Computed values

According to rev-vdW-DF2, the reaction 13 Al(CH3CH(CH2)CH3)3(g) + 3 TiI4(g) → Ti3Al(s) + 12 Al(CH3CH(CH2)CH3)2I(g) + 15/2 CH3CH(CH3)CH3(g) + 15/2 CH3C(CH2)CH3(g) (remark: this method missed its lab check, putting depositions too far uphill) has a reaction energy without zero-point or thermal corrections of -0.94 eV, a reaction Gibbs energy at 200 °C with all gaseous species at partial pressures of 1 bar of -9.89 eV, a reaction Gibbs energy at 300 °C with all gaseous species at partial pressures of 1 bar of -11.68 eV and a reaction Gibbs energy at 400 °C with all gaseous species at partial pressures of 1 bar of -13.45 eV. According to rev-vdW-DF2, the reaction MoCp2Cl2(g) + 1/2 Si2H6(g) → Mo(s) + 2 CpH(g) + SiCl2(g) + 1/2 H2(g) (remark: this method missed its lab check, putting depositions too far uphill) has a reaction energy without zero-point or thermal corrections of 0.95 eV, a reaction Gibbs energy at 200 °C with all gaseous species at partial pressures of 1 bar of -0.69 eV, a reaction Gibbs energy at 300 °C with all gaseous species at partial pressures of 1 bar of -1.02 eV and a reaction Gibbs energy at 400 °C with all gaseous species at partial pressures of 1 bar of -1.34 eV.